Calculated properties

compound, symmetry, method, electronic dielectric permittivity εel (r2SCAN meta-GGA)
orthorhombic O3 Si1 Tl2, Cmc2₁, DFT-r2SCAN, 4.55
tetragonal In2 P4 Sn1 Zn1, I4̄2m, DFT-r2SCAN, 10.07